At the LDA on rescaled PBEsol geometries level, the close-packed step edges (alternating A/B) on the (0001) face of Ti (P63/mmc) (no reconstruction, monolayer-high) (remark: not checked against measurements; fitted to a few narrow terraces) shows an A in the step energy per length β(w) = β0 + A/w² (w = terrace width) of 411 meV Å.